Computed values

formula	symmetry	case	theory	remark	E<sub>b</sub> for (C<sub>O</sub>-Ti<sub>Hf</sub>)[3−] from C<sub>O</sub>[2−] + Ti<sub>Hf</sub>[−] (energy released on pairing) [eV]
monoclinic HfO2	P21/c	C on O's site next to Ti on Hf's site	HSE	some electrons of C_O–Ti_Hf(-3) may be the host's own	-0.57